HfTiGe2 (space group Amm2) / MACE-MPA-0 (machine-learned potential) (remark: doubtful) / ΔHf: -0.46 eV atom⁻¹
Hg2AsI (space group R3m, no. 160) / PET-MAD-S 1.6 (machine-learned potential) / ΔHf: -0.16 eV atom⁻¹
GeCrTe3, freestanding sheet / revPBE (remark: doubtful: it includes the strain energy of another functional's geometry) / ΔHf: -0.20 eV atom⁻¹
gold(I) sulfate (space group Fddd, no. 70) / PBE+D3(BJ) / ΔHf: -0.58 eV atom⁻¹
InGa3TeSe3 (space group P3m1, no. 156) / PBE+D3(BJ)-ATM / ΔHf: -0.43 eV atom⁻¹
Ge2SnSi5 (space group R3m, no. 160) / DFT (PBEsol) / ΔHf: 0.08 eV atom⁻¹
Co3Ni3Sn4Te2S2 (space group Cm, no. 8) / DFT-LDA (remark: doubtful: it includes the strain energy of another functional's geometry) / ΔHf: -0.30 eV atom⁻¹
Zr2Sn2S7Se (space group P3m1, no. 156) / DFT-LDA (remark: doubtful: it includes the strain energy of another functional's geometry) / ΔHf: -1.08 eV atom⁻¹